Crystal & Symmetry & measured & Theory & ΔE_f [eV per atom] \\
\hline
PbVTeO6 & P-31c & - & r2SCAN+U & -1.72 \\
Hg3BeTe4 & I-42m & - & HSE06+D3 & -0.25 \\
VFeCoSi & F-43m & - & DFT-r2SCAN & -0.42 \\
Zr8C3N2 & C2/m & - & DFT-r2SCAN & -1.14 \\
cesium stannate & Cmcm & - & DFT-HSE06 & -1.55 \\
cubic boron nitride & - & formation enthalpy -266.1 kJ/mol (cubic (c-BN), 298 K) & DFT-r2SCAN & -1.30 \\
LaCuIn5 & P4/mmm & - & DFT-r2SCAN & -0.35 \\
La5RuPb3 & P6_3/mcm & - & DFT-r2SCAN & -0.67 \\